[r2SCAN+rVV10] rock salt GaN with Mg on 18.8% of the cation sites and compensating vacancies on 6.25% of the N sites, stress-free, one quasi-random Ga39Mg9N45 cell (remark: not checked against measurements): lattice constant a = 4.256 Å